CsSbS2 (P21/c), electrons | r2SCAN + spin-orbit coupling | 900 K Seebeck coefficient when doped to 1e+18 carriers per cubic centimeter -646 μV/K | 900 K Seebeck coefficient when doped to 1e+19 carriers per cubic centimeter -448 μV/K | 900 K Seebeck coefficient when doped to 1e+20 carriers per cubic centimeter -250 μV/K | 900 K Seebeck coefficient when doped to 1e+21 carriers per cubic centimeter -64 μV/K